crystal; symmetry; functional; remark; orientationally averaged effective hole mass (harmonic average) [m_0]
ordered ZnS0.4Se0.2Te0.4; Cm; DFT-LDA; doubtful; 0.226